## N vacancy with extra Cl near the Si3N4/SiO2 interface, distance from interface 1 into the amorphous SiO2: 1.1 Å
TASK results
remark: one site in one model; the same calculation in HSE06 missed its lab check
+2/0 trap level above the valence band edge of amorphous Si3N4: 1.69 eV